At the HSE06 level, a (110) surface slab of Ag3CuAl2 (thickness ≈ 9 Å, indices referred to the ordered cell, Ir substituted for the outermost Ag) shows a calculated bandgap energy of 0.00 eV.
At the r2SCAN level, neutral gallium on the lanthanum site in La2Pt3InGa4 (#115) (30-site supercell) shows an average outward displacement of the defect's nearest neighbors of 0.002 Å and a maximum change in position of a host atom of 0.093 Å.